First-principles data

LDA run on AlN, layered hexagonal, buckling suppressed by constraint, Sb dopant on 8.33% of cation sites, cell and ions relaxed to zero stress, single Al44Sb4N48 SQS cell (remark: the same calculation in HSE06 missed its lab check) finished: computed electronic band gap (counting any defect levels) = 0.34 eV
LDA run on O-deficient antipolar orthorhombic (Pbca) ZrO2 with 3.12% of the O sites vacant, uncompensated, in-plane lattice fixed to that of the (111)-oriented polar phase under 0% biaxial strain, own lowest-energy orientation, Zr32O62 supercell (remark: not checked against measurements) finished: computed electronic band gap (counting any defect levels) = 0.95 eV